DFT results

At the MACE-MPA-0+D3(BJ) (machine-learned potential) level, Zn<sub>3</sub>BeS<sub>4</sub> (space group P-4m2) (remark: without LO-TO splitting) shows a top zone-centre optical mode of 544 cm^-1.